Crystal  Space group  Case  Theory  Remark  Result
oxygen vacancy with added hydrogen near the interface between HfO2 and (001) germanium  -  0.4 Å into the amorphous HfO2 from interface 1, the upper (001) face of Ge against HfO2  HSE06  one site in one model  net spin magnetic moment in charge state +3 0.00 μ_B; length of the shortest bond formed by the H atom, with Ge, charge state +3 1.569 Å; IAO-based partial atomic charge on H at total charge +3 -0.14 e
transfer of one hydrogen atom from H2O2* to the surface, leaving OOH*, on Rh(111) initially covered with 1.9 Cp rings/nm²  -  1.57 nm² cell  harmonic transition-state theory on optB88-vdW//rev-vdW-DF2  the same calculation in rev-vdW-DF2 missed its lab check on clean surfaces' barriers; any barrier to entering the layer is left out; may be too fast, as any rise to the separated fragments isn't counted; a reactant or product has no intact minimum; further bonds break past the saddle  log10 of the reactive uptake coefficient at 300 °C, excluding site blocking by the layer -0.2
(0001) surface of β-Si3N4 covered by 6.0 OH and 6.0 NH per nm²  -  reaction O-H* + ZnEt2 → O-ZnEt* + C2H6 (first ligand exchange), 1.50 nm² cell  r²SCAN+rVV10  -  Bader charge on the reacting H atom in the transition state 0.46 e; Bader charge on the reacting Zn atom in the transition state 0.92 e; Bader charge on the reacting C atom in the transition state -0.42 e
Al1 C1 Ti2  P63/mmc, no. 194  Ga dopant on a C site (Ga_C)  PBEsol on r²SCAN geometries  not checked against measurements  solution energy of Ga relative to bulk Ga and diamond 4.81 eV
splitting of HCOOH* into HCO* and OH* on the (0001) face of ruthenium with preadsorbed chlorine at 5.9 × 10¹⁴ cm⁻²  -  1.02 nm² cell  harmonic transition-state theory on r²SCAN+rVV10//rev-vdW-DF2  the same calculation in rev-vdW-DF2 missed its lab check on clean surfaces' barriers; the barrier may be too high, as the path starts above the reactants' lowest state  log10 k_fwd (s⁻¹) at 200 °C 2.5; log10 k_fwd (s⁻¹) at 300 °C 4.2; log10 k_fwd (s⁻¹) at 400 °C 5.4; log10 of the reverse rate constant in s⁻¹ at 300 °C, per site at unit coverages 5.4
a-InGaZnO (In:Ga:Zn = 2:3:1)  -  O atom (neighbours Ga at 1.83 Å (which has 4 O), In at 2.11 Å (6 O), In at 2.19 Å (6 O)), defect-free, quenched sample 3, 1 eV broadening, energy scale calibrated to ZnO's measured peak  r²SCAN with half a core hole  not checked against measurements; a learned potential made the glass  cross section at the 1st of 3 maxima in the O K-edge NEXAFS spectrum 1.20 Mb; O K-edge XANES peak height (absolute cross section, 2nd of 3 peaks) 0.95 Mb; O K-edge absorption cross section at the 3rd of 3 peaks 0.56 Mb
interstitial B at the coincidence interface of Al3Sc(111) with Si-terminated 3C-SiC(111)  -  most stable site, one solute atom per 1.16 nm², matched at 4:13 surface cells, rotated by 13.9°, SiC strained by 4.1% and 4.1%  r2SCAN  an idealized interface, with no sites tried inside the SiC  distance from the B solute to the nearest Si atom 2.00 Å; distance from the B solute to the nearest Al atom 2.04 Å; distance from the B solute to the nearest Sc atom 2.72 Å; net atomic charge of the B solute (Bader) -2.81 e; V_Voronoi of the B solute 12.5 Å3
Ru1 Si1  Pm-3m, no. 221  In diffusing interstitially  optB86b-vdW on r²SCAN geometries  not checked against measurements  Em (3D) 3.05 eV; transition-state solution energy of In, highest saddle, vs. elemental bulk In 10.64 eV
OH-terminated α-cristobalite SiO2(101) with 4.9 single Si-OH groups per nm²  -  band of the bend of OH bonded to Zn (one mode per cell) at the reacting site before the step Zn-O-H* + HfCl4 → Zn-O-HfCl3* + HCl (earlier: ZnMe2 binds at O-H and loses Me as CH4, then H2O replaces the grafted group's Me with OH, releasing CH4), 1.6 nm² cell  r²SCAN+rVV10  not checked against measurements  integrated IR absorption intensity per cell, polarised along the surface normal 19 km/mol
gas-phase dissociation CoCp(CO)(py)⁺ → CoCp(py)⁺ + CO  -  py: pyridine  ωB97M-V//ωB97X-D3(BJ)  not checked against measurements  dissociation energy at 0 K 0.95 eV
polar orthorhombic HfO2(111) thin film (space group Pca2_1) with palladium (111) top and bottom electrodes shorted together  -  6 cation planes thick, fcc Pd strained to fit the film, abrupt single-domain model, polarization counted from cubic fluorite  RPBE on r²SCAN+rVV10 geometries  the same calculation in HSE06 missed its lab check  Φn (P pointing away from the interface) 2.47 eV; electron Schottky barrier height with polarization pointing toward the interface 2.31 eV; p-type Schottky barrier with polarisation pointing away from the interface 2.06 eV; hole SBH at the interface on the head side of the polarization vector 2.22 eV
c-Si  -  In-O pair (In_Si–O_i), net spin 1 μB at charge 0 and 0 μB at charge -1  HSE06  the pair isn't bound at some charges; from an extrapolated curve; such values missed their lab check  Franck–Condon shift dFC in charge state 0, from the geometry of charge state -1 0.29 eV
interstitially incorporated Ru in amorphous La2Hf2O7  -  charge 0, mean over cells  r2SCAN  a learned potential made the glass  Bader charge on the ruthenium (Ru) atom at the migration transition state 0.26 e; net spin moment at the transition state of migration 0.0 μ_B; shortest interatomic distance to Ru at the migration transition state 2.04 Å; elastic strain energy of the glass network at the migration transition state 1.48 eV
Al3 Nb1  I4/mmm, no. 139  D022 structure, in uniaxial strain normal to (001), lateral lattice held  PBEsol  not checked against measurements; in r2SCAN an instability sets in before the peak  theoretical strength in uniaxial strain, taken at the first true-stress peak 31.0 GPa; engineering tensile strain at peak stress 24 %
a Ge vacancy near the interface of Al2O3 on Ge(001)  -  4.7 Å into the Ge from interface 1, the upper (001) face of Ge against Al2O3, at a site bonded to 4 Ge, Fermi level at the VBM of Ge, against Ge  HSE06  one site in one model; includes a wider rearrangement of the stack; not converged with the cell's size; not checked against measurements  formation energy for a defect charge of -4 4.26 eV
amorphous In-Zn mixed oxide with a molar In-to-Zn ratio of 1:2  -  Zn atom (bonded to 4 O; 3.93 Å from the defect) at interstitial H (charge +1; as a hydroxyl; nearest metals Zn at 2.4 Å, Zn at 2.5 Å, Zn at 2.6 Å, In at 2.7 Å and Zn at 3.0 Å)  r2SCAN  not checked against measurements; a learned potential made the glass; without the cell's charged background, about 0.2 eV higher per unit of positive charge; with the core hole its sign may differ  Zn 1s XPS binding energy shift (initial-state approximation) referenced to the mean of all Zn sites in the defect-free film -0.09 eV; initial-state Zn 1s core-level binding energy shift relative to the same atom in the defect-free structure 0.10 eV
zinc-blende GaAs  F-43m  O on As's site next to Si on Ga's site, charge -1, spin 1/2, about Cs symmetry, nucleus: As with 4 Ga at 2.44 to 2.68 Å, 2.68 Å from the atom with the most spin, mean of 2 alike  PBEsol on HSE06 geometries  this charge is never the stable one; not a gapped ground state in this method  eQV_zz/h at the ⁷⁵As nucleus -20.5 MHz; spin density integrated over the atom's Voronoi cell 0.040 electrons
a-Si:H supercell of composition H12Si108 (hydrogen atomic fraction 10%)  -  reaction Si-Si + CH3OH → Si-OCH3 + H-Si of one molecule with one Si-Si bond, at one 2.45 Å bond picked for a low transition state, with the attacked Si bonded to 1 H and 3 Si, and the leaving Si to 4 Si at angles of 109°, 119° and 122° to the bond  r²SCAN+rVV10  this method missed its lab check on reaction energies; a learned potential made the glass; some cells of the glass have a lower form; includes a settling of the glass itself  Gibbs free energy of reaction at 25 °C with each gas at 1 bar -1.52 eV; Gibbs free energy of reaction at 400 °C with each gas at 1 bar -0.83 eV; Gibbs free energy of reaction at 900 °C with each gas at 1 bar 0.03 eV
H_i in a-In-Zn-O (In:Zn = 1:3)  -  Fermi level at the conduction band minimum, against ½H2  DD-PBE0  a learned potential made the glass; not checked against measurements  SD of E_form over sites (charge state +1) 0.22 eV
θ-Al2O3  C2/m, no. 12  Mg-Mg pair (Mg_Al–Mg_Al), in its lowest form at each charge  HSE06  its two charges lie on unlike sites or axes; not checked against measurements  (0/+1) level relative to the valence band maximum 0.52 eV; dε(+1/0)/dP, referenced to the VBM -9 meV/GPa; linear pressure coefficient of E_CBM − ε(+1/0) 54 meV/GPa
Sn incorporated at one Si lattice site in the surface plane of NiSi(010) with mixed Ni–Si termination  -  axes b < a < c  RPBE on rescaled rev-vdW-DF2 geometries  the same calculation in rev-vdW-DF2 missed its lab check on pure metals  substitution energy E_sub (Sn from solid α-Sn, Si to solid Si) -0.43 eV; segregation energy relative to the equivalent site 5.0 Å below the surface (negative if this site is favored) -1.83 eV
hydroxylated monoclinic HfO2(001), with 7.6 bridging OH per nm²  -  band of the O-H stretch of OH bonded to two Hf (one mode per cell) at the reacting site after the step O-H* + MoO2Cl2 → O-MoO2Cl* + HCl, 1.1 nm² cell  PBEsol  not checked against measurements; the product may have lower forms; rough, from few k-points  infrared band strength per cell, summed over the two in-plane axes 8.7 km/mol
hexagonal GaN  -  W dopant on a Ga site (W_Ga), charge +2, spin 1/2, about Cs symmetry, nucleus: Ga with 4 N at 1.92 to 2.03 Å, 3.27 Å from the atom with the most spin, mean of 2 alike  DD-PBE0 on HSE06 geometries  the isotropic part lacks core polarization  isotropic hyperfine parameter a(⁶⁹Ga) 41.9 MHz; ⁶⁹Ga anisotropic hyperfine parameter b (A∥ = a + 2b) 2.34 MHz
reaction 4 Cu(s) + Cu(hfac)2(g) → 5 CuF2(s) + 8 C(s) + 2 CO2(g) + 2 HF(g)  -  hfac: hexafluoroacetylacetonate  rev-vdW-DF2  this method missed its lab check, putting depositions too far uphill  ΔEel for the reaction -5.39 eV; Gibbs reaction energy at 200 °C, all gases at 1 bar each -7.35 eV; Gibbs reaction energy at 300 °C, all gases at 1 bar each -7.71 eV; Gibbs reaction energy at 400 °C, all gases at 1 bar each -8.06 eV